Y₄InN₃ (P6₃/mmc), (21-30) face / DFT-r2SCAN / E_surf 1.5 J m-2
Ta₈MoGa₂Sn (P4₂/mmc), (101) face / DFT-r2SCAN / E_surf 2.3 J m-2
YSnGeSi₆O (R-3m), (01-18) face / DFT-r2SCAN / E_surf 1.3 J m-2
Na2InAlSn4 (Cc), (110) surface / r²SCAN+rVV10 (remark: may be polar) / E_surf 0.7 J m-2